Compound	Space group	System	Theory	Result
Zr2MoCu	P4/mmm	cell parameters taken from Zr2MoAu	r2SCAN meta-GGA	mean NN distance 2.907 Å; average distance from the Cu site to its 14 nearest neighbors 3.133 Å
MnPtCu2	I4/mmm	+4.5% axial strain along [110] at fixed cross-section	r2SCAN meta-GGA	mean NN distance 2.644 Å; shortest bond length from Cu to its first coordination sphere 2.644 Å; d_max from Cu to its first coordination shell 2.763 Å
YCuOS	P4/nmm	cell parameters taken from YCuOSe	GGA-PBEsol	mean NN distance 2.326 Å; average distance from the S site to its 4 nearest neighbors 2.419 Å
TiNiCuAl	P-6m2	cell parameters taken from ZrNiCuAl	r2SCAN meta-GGA	mean NN distance 2.525 Å; average distance from the Ti site to its first coordination shell 2.809 Å
ZnCuAl	Ama2	cell parameters taken from AuCuAl	r2SCAN meta-GGA	mean NN distance 2.632 Å; average distance from the Zn site to its 12 nearest neighbors 2.735 Å
PtAu2Zn	P4/mmm	cell parameters taken from NiAu2Zn	r2SCAN meta-GGA	mean NN distance 2.723 Å; average distance from the Pt site to its 12 nearest neighbors 2.749 Å
W3Mo3SnGe	R3	on the lattice of Nb3Mo3SnGe	r2SCAN meta-GGA	mean NN distance 2.589 Å; average distance from the W site to its 14 nearest neighbors 2.971 Å
SrMgC2O6	R-3	+2% biaxial strain in the (0001) plane, other dimensions held	r2SCAN meta-GGA	mean NN distance 1.502 Å; shortest bond length from Sr to its first coordination sphere 2.604 Å; d_max from Sr to its first coordination shell 2.604 Å
Zr6InGa2N3	C2/m	cell parameters taken from Zr6AlGa2N3	r2SCAN meta-GGA	mean NN distance 2.421 Å; average distance from the In site to its 12 nearest neighbors 3.110 Å
delafossite copper gallium oxide	R-3m	+1.6% axial strain along [0001] at fixed cross-section	r2SCAN meta-GGA	mean NN distance 1.907 Å; shortest bond length from Cu to its first coordination sphere 1.877 Å; d_max from Cu to its first coordination shell 1.877 Å
rock-salt lead(II) selenide	-	shear strain of +5.4% between the [001] and [110] directions	HSE06 hybrid DFT	mean NN distance 3.086 Å; shortest bond length from Se to its first coordination sphere 3.086 Å; d_max from Se to its first coordination shell 3.087 Å
gamma′-trinickel aluminide	Pm-3m	+3.6% biaxial (110) strain at constant perpendicular cell length	r2SCAN meta-GGA	mean NN distance 2.493 Å; shortest bond length from Ni to its first coordination sphere 2.493 Å; d_max from Ni to its first coordination shell 2.583 Å
Mg2Zn3SSe4	R3m	+1.6% biaxial strain in the (10-10) plane, other dimensions held	HSE06 hybrid DFT	mean NN distance 2.482 Å; shortest bond length from Zn to its first coordination sphere 2.374 Å; d_max from Zn to its first coordination shell 2.511 Å
YScIn2N4	P4mm	-3% axial strain along [001] at fixed cross-section	r2SCAN meta-GGA	mean NN distance 2.209 Å; shortest bond length from N to its first coordination sphere 2.171 Å; d_max from N to its first coordination shell 2.368 Å
ZrSn2Se6	P-3m1	cell parameters taken from ZrPt2Se6	r2SCAN+D3(BJ)	mean NN distance 2.659 Å; average distance from the Sn site to its 6 nearest neighbors 2.661 Å
Ba2CoZnO2Se2	P3m1	cell parameters taken from Sr2CoZnO2Se2	HSE06 hybrid DFT	mean NN distance 2.159 Å; average distance from the Ba site to its 3 nearest neighbors 2.468 Å